Computed values

the gas-phase reaction LiEt → LiH + C2H4 | ωB97M-V//PBE0-D3(BJ) (remark: not checked against measurements; the saddle lies below the separated products) | single-step barrier height in enthalpy at 298 K: 74.3 kJ/mol | one-step Gibbs energy of the transition state relative to the reactants at 298 K and 1 bar: 78 kJ/mol | one-step Gibbs energy of the transition state relative to the reactants at 500 K and 1 bar: 81 kJ/mol | one-step Gibbs energy of the transition state relative to the reactants at 700 K and 1 bar: 83 kJ/mol
gas-phase reaction SiH2(NHtBu)2 + NH3 → SiH(NH2)(NHtBu)2 + H2 | PBE0-D3(BJ) (remark: not checked against measurements; the barrier from the reactants' complex may be much higher) | one-step activation enthalpy at 298 K relative to the separated reactants: 120.3 kJ/mol | single-step activation entropy from isolated reactants at T = 298 K, p = 1 bar: -166 J/(mol K)